Calculated properties

[AM05] Mo₂WSi₆, (001)-oriented film, about 10 Å thick ({100} on the underlying tetragonal axes), with Nb for the outermost Mo: vacuum work function = 4.43 eV
[PBEsol] LuTiN2 (P4/mmm): incompressibility = 237 GPa
[HSE06@PBE] ordered Sn₀.₅Si₀.₅O₂ (Cmmm): calculated E_g = 4.04 eV
[r²SCAN] beta-Li₃PO₄, manganese atom occupying a lithium lattice site (site 1 of 2), 16.7% Mn: total spin moment per cell = 4 μ_B
[revTPSS] BiSbSeTe2, sheet (remark: doubtful: it includes the strain energy of another functional's geometry): formation energy from the elements = -0.22 eV atom⁻¹
[PBE+D4] BiSb₃SeTe₅ (Cm) (remark: doubtful: it includes the strain energy of another functional's geometry): formation energy from the elements = -0.17 eV atom⁻¹
[revPBE] AlN, (001)-oriented film, about 10 Å thick, with B for the outermost Al: DOS within ~0.2 eV of E_F = 0.105 states/eV per atom
[PBE] VScSr₂O₆ (I4/m): C44 = 20.74 GPa, Poisson's ratio ν_H in the Hill approximation = 0.352, longitudinal wave velocity of the polycrystalline aggregate = 6.686 km s⁻¹, polycrystalline transverse sound velocity = 3.191 km s⁻¹, Debye temperature Θ_D from the average sound velocity = 460.9 K
[PBE] Nb3N5 (Cmcm), (001) surface, 5.2 Å film: surface energy = 1.48 J m-2
[r²SCAN] Li4Ta3NbO12 (R3): direction-averaged hole mass m_h (harmonic mean) = 3.044 m_0, excess enthalpy over a mechanical mixture of R3c LiNbO₃ and R3c LiTaO₃ = 1.426 meV atom⁻¹
[PBE] monoclinic HfO₂(0 1 0) surface (P2₁/c), 5.2 Å film: valence band maximum below the vacuum level = 3.67 eV
[HSE06@PBE] ordered Ge₀.₂₅Sn₀.₇₅O₂ (P2/m): calculated E_g = 2.73 eV
[r²SCAN] SrPbTi2O6 (Fm-3m): average volume per atom = 12.1 Å^3/atom
[LDA] Bi₂Na₂S₃Te(0 1 0) surface (Cm), 8.3 Å film: valence band maximum below the vacuum level = 4.99 eV
[PBE] A-La₂O₃: lattice parameter along the a axis = 3.938 angstrom, cell length c = 6.182 angstrom [measured: a = 3.937, c = 6.13 Å (hexagonal)]
[PBEsol] ordered GaAs₀.₂Sb₀.₈ (Cm) (remark: without LO-TO splitting): highest Γ-point phonon frequency = 244 cm⁻¹